Calculated properties

Task: estimate the r²SCAN+rVV10 result for La2Ir2Sn (P4/mbm).
Answer: formation energy -0.72 eV per atom

Task: estimate the r²SCAN+rVV10 result for Bi1 Gd1 Te3 (R-3m).
Answer: formation energy -0.91 eV per atom

Q: What does r2SCAN give for Ni3 Ta4 (P6/mmm)?
A: The formation energy is -0.21 eV per atom.

Q: What does r2SCAN give for Li3 Pb1 (Fm-3m)?
A: The formation energy is -0.39 eV per atom.

Q: What does r²SCAN+rVV10 give for Th2N2Te (I4/mmm)?
A: The formation energy is -2.12 eV per atom.

Q: What does r2SCAN give for Mg1 O3 V1 (Cmcm)?
A: The formation energy is -2.81 eV per atom.

Q: What does r2SCAN give for La1 O11 Sr2 Ta3 (Immm)?
A: The formation energy is -3.37 eV per atom.

Task: estimate the r2SCAN result for BiThTe (P4/nmm).
Answer: formation energy -1.07 eV per atom